crystal, space group, case, functional, result
Ta₂Nb₂C₃Si, #160, "uniaxial ε_[0001] = +1.5%, ε_⊥ = 0", r2SCAN meta-GGA, DOS within ~0.2 eV of E_F 0.492 states/eV per atom
Zn₄ZrP₂As₂, #123, -, DFT (PBEsol), lattice constant a 3.900 Å; lattice parameter c 11.36 Å; crystal density 5.424 g/cm³; ⟨d_NN⟩ 2.455 Å